First-principles data

a-In–Ga–Zn–O with cation ratio In:Ga:Zn = 2:1:1, In atom (bonded to 5 O and 1 H; to 6 O without the defect; 2.02 Å from the defect) at an O vacancy with one H 2.6 Å away (charge -1; as H on metal; the missing O was bonded to 1 In, 1 Ga and 2 Zn; the metals nearest to the vacant site are Ga at 1.6 Å, In at 1.7 Å, Zn at 2.2 Å, Zn at 2.3 Å and Zn at 3.6 Å) by DFT (r2SCAN) (remark: such values missed their lab check, which had only other elements; a learned potential made the glass; metals trap two of the electrons, and in HSE06 such forms are almost never as stable as charge +1; the sign means little, as η is near 1) => ¹¹⁵In quadrupole coupling C_Q (eQV_zz/h) 187 MHz, quadrupolar asymmetry 0.93
a-In-Zn-O (cation ratio In:Zn = 2:1), In atom (bonded to 5 O; to 6 O without the defect; 2.69 Å from the defect) at an O vacancy (charge +2; the missing O was bonded to 3 In; nearest metals In at 2.3 Å, In at 2.7 Å, In at 2.8 Å, Zn at 2.9 Å and Zn at 3.0 Å) by LAK on r2SCAN geometries (remark: such values missed their lab check, which had only other elements; a learned potential made the glass; includes a lasting rearrangement of the glass) => ¹¹⁵In quadrupole coupling C_Q (eQV_zz/h) 269 MHz
a-In-Zn-O (cation ratio In:Zn = 5:1), In atom (bonded to 5 O; 2.34 Å from the defect) at an O vacancy (charge 0; the missing O was bonded to 3 In; nearest metals In at 2.3 Å, In at 2.3 Å, In at 2.4 Å, In at 2.8 Å and In at 3.2 Å) by DFT (r2SCAN) (remark: such values missed their lab check, which had only other elements; a learned potential made the glass) => ¹¹⁵In quadrupole coupling C_Q (eQV_zz/h) 183 MHz, quadrupolar asymmetry 0.76
a-In–Ga–Zn–O with cation ratio In:Ga:Zn = 5:1:3, In atom (bonded to 5 O at 2.07 to 2.29 Å) (the lower in coupling of 2 such), defect-free, quenched sample 6 by r2SCAN with semicore states (remark: such values missed their lab check, which had only other elements; a learned potential made the glass) => ¹¹⁵In quadrupole coupling C_Q (eQV_zz/h) -230 MHz